DFT results

formula & space group & system & functional & remark & result \\
\hline
FeTe & I$\bar{4}$m2, tetragonal & - & r2SCAN+rVV10 & - & formation energy 0.09 eV per atom \\
K$_{2}$Fe$_{2}$TiO$_{6}$ & C222$_{1}$, orthorhombic & couplings: orders-hse06, transition: Néel, kelvin: 300 & HSE06 fit to orders, Monte Carlo & classical, and 590 K with the quantum factor & Néel temperature by the fit to orders in HSE06 422 K \\
Mn$_{4}$Ir$_{2}$Si & Pmmm, orthorhombic & - & r2SCAN & - & formation energy -0.37 eV per atom \\
Cr2Mo4O9 & P-3c1 & - & r2SCAN+U & - & bulk modulus 207 GPa \\